Simulation summary

compound; symmetry; method; result
HgRuBr6; C2/m; r2SCAN+rVV10; "average partial charge on mercury by Bader partitioning 0.72 e; average partial charge on ruthenium by Bader partitioning 1.09 e; average partial charge on bromine by Bader partitioning -0.30 e"
Mn2IrPt9; P4/mmm; r2SCAN meta-GGA; "average partial charge on manganese by Bader partitioning 1.12 e; average partial charge on iridium by Bader partitioning 0.17 e; average partial charge on platinum by Bader partitioning -0.27 e"
K2Po5; C2/m; r2SCAN+rVV10; "average partial charge on potassium by Bader partitioning 0.80 e; average partial charge on polonium by Bader partitioning -0.32 e"
cubic Mo1 V2 W1; Fm-3m, No. 225; r2SCAN meta-GGA; "average partial charge on vanadium by Bader partitioning 0.69 e; average partial charge on tungsten by Bader partitioning -0.93 e; average partial charge on molybdenum by Bader partitioning -0.45 e"
triclinic Bi2 Ni1 O8 Os1; P-1, No. 2; r2SCAN+U; "average partial charge on bismuth by Bader partitioning 2.11 e; average partial charge on nickel by Bader partitioning 1.41 e; average partial charge on osmium by Bader partitioning 2.80 e; average partial charge on oxygen by Bader partitioning -1.05 e"
monoclinic Cl6 Cs1 Ge2 Na1; C2/c, No. 15; r2SCAN+rVV10; "average partial charge on cesium by Bader partitioning 0.88 e; average partial charge on sodium by Bader partitioning 0.90 e; average partial charge on germanium by Bader partitioning 1.09 e; average partial charge on chlorine by Bader partitioning -0.66 e"
hexagonal Cr3 S4; P63/m, No. 176; r2SCAN meta-GGA; "average partial charge on chromium by Bader partitioning 1.32 e; average partial charge on sulfur by Bader partitioning -0.99 e"
Ti4Ni2As3; Amm2; r2SCAN meta-GGA; "average partial charge on titanium by Bader partitioning 1.20 e; average partial charge on nickel by Bader partitioning -0.28 e; average partial charge on arsenic by Bader partitioning -1.41 e"
orthorhombic DyCoO3 (dysprosium cobaltate); Pnma, No. 62; r2SCAN+U; "average partial charge on dysprosium by Bader partitioning 2.20 e; average partial charge on cobalt by Bader partitioning 1.50 e; average partial charge on oxygen by Bader partitioning -1.23 e"
cubic Ca1 O12 Tl4 U3; Im-3m, No. 229; r2SCAN meta-GGA; "average partial charge on thallium by Bader partitioning 0.77 e; average partial charge on calcium by Bader partitioning 1.65 e; average partial charge on uranium by Bader partitioning 2.99 e; average partial charge on oxygen by Bader partitioning -1.14 e"
hexagonal Nb3 S6 Sc1; P6322, No. 182; r2SCAN meta-GGA; "average partial charge on scandium by Bader partitioning 1.83 e; average partial charge on niobium by Bader partitioning 1.52 e; average partial charge on sulfur by Bader partitioning -1.07 e"
monoclinic Ge1 Sb2 Sc6 Te3; C2/m, No. 12; r2SCAN meta-GGA; "average partial charge on scandium by Bader partitioning 1.58 e; average partial charge on germanium by Bader partitioning -2.03 e; average partial charge on antimony by Bader partitioning -1.68 e; average partial charge on tellurium by Bader partitioning -1.36 e"
hexagonal C1 Hf2 P1; P63/mmc, No. 194; r2SCAN meta-GGA; "average partial charge on hafnium by Bader partitioning 1.91 e; average partial charge on carbon by Bader partitioning -2.19 e; average partial charge on phosphorus by Bader partitioning -1.62 e"
tetragonal Fe1 Ga1 Ni1 O4; P4122, No. 91; r2SCAN+U; "average partial charge on nickel by Bader partitioning 1.32 e; average partial charge on iron by Bader partitioning 1.94 e; average partial charge on gallium by Bader partitioning 1.93 e; average partial charge on oxygen by Bader partitioning -1.30 e"
triclinic I2 Pd1 Se6; P-1, No. 2; r2SCAN+rVV10; "average partial charge on palladium by Bader partitioning 0.20 e; average partial charge on selenium by Bader partitioning 0.05 e; average partial charge on iodine by Bader partitioning -0.25 e"
tetragonal Au1 Cu2 P1 S4; I-42m, No. 121; r2SCAN meta-GGA; "average partial charge on copper by Bader partitioning 0.57 e; average partial charge on gold by Bader partitioning 0.22 e; average partial charge on phosphorus by Bader partitioning 1.25 e; average partial charge on sulfur by Bader partitioning -0.65 e"
hexagonal Co3 Ga2 La1; P6/mmm, No. 191; r2SCAN meta-GGA; "average partial charge on lanthanum by Bader partitioning 1.39 e; average partial charge on cobalt by Bader partitioning -0.36 e; average partial charge on gallium by Bader partitioning -0.15 e"
cubic Mo2 O4 Zn1; Fd-3m, No. 227; r2SCAN+U; "average partial charge on zinc by Bader partitioning 1.35 e; average partial charge on molybdenum by Bader partitioning 1.91 e; average partial charge on oxygen by Bader partitioning -1.29 e"
monoclinic Ga2 I8 Sr1; C2/m, No. 12; r2SCAN+rVV10; "average partial charge on strontium by Bader partitioning 1.55 e; average partial charge on gallium by Bader partitioning 1.05 e; average partial charge on iodine by Bader partitioning -0.46 e"
Hf2ON2; C2/c; r2SCAN meta-GGA; "average partial charge on hafnium by Bader partitioning 2.51 e; average partial charge on oxygen by Bader partitioning -1.42 e; average partial charge on nitrogen by Bader partitioning -1.80 e"
monoclinic P1 Rh1 Sb1; P21/c, No. 14; r2SCAN meta-GGA; "average partial charge on rhodium by Bader partitioning -0.29 e; average partial charge on antimony by Bader partitioning 0.51 e; average partial charge on phosphorus by Bader partitioning -0.22 e"
Ni(NH2SO3)2·4H2O; P-1; r2SCAN+U+rVV10; "average partial charge on nitrogen by Bader partitioning -1.33 e; average partial charge on hydrogen by Bader partitioning 0.59 e; average partial charge on nickel by Bader partitioning 1.37 e; average partial charge on sulfur by Bader partitioning 3.85 e; average partial charge on oxygen by Bader partitioning -1.35 e"
triclinic C5H6N6S4; P-1, No. 2; r2SCAN+rVV10; "average partial charge on carbon by Bader partitioning 0.51 e; average partial charge on hydrogen by Bader partitioning 0.37 e; average partial charge on nitrogen by Bader partitioning -0.94 e; average partial charge on sulfur by Bader partitioning 0.22 e"
monoclinic Co1 Pd1 Te4; C2/m, No. 12; r2SCAN+rVV10; "average partial charge on cobalt by Bader partitioning 0.14 e; average partial charge on palladium by Bader partitioning -0.19 e; average partial charge on tellurium by Bader partitioning 0.01 e"